Q: What does HSE06 on r²SCAN geometries give for the 4H polytype of SiC (P6₃mc) with antimony substituted for 6.25% of its carbon atoms (3.0×10²¹ dopants per cm³) (periodically repeated neutral dopants, h site coordinated by 4 Si, r2SCAN lattice constants of the pristine host, site symmetry 3m, no SOC) (remark: not checked against measurements; another form is close in energy, and other methods may prefer it; the valence band edge is ill-defined)?
A: The computed mean energy of the lowest minority-spin Sb p level in the gap (above the valence band edge) is 0.060 eV, the computed bottom of the lowest minority-spin Sb p level in the gap (above the valence band edge) is -0.22 eV, the computed top of the lowest minority-spin Sb p level in the gap (above the valence band edge) is 0.12 eV, the filling of the lowest minority-spin Sb p level in the gap is 100 % and the share on Sb of the lowest minority-spin Sb p level in the gap is 40 %.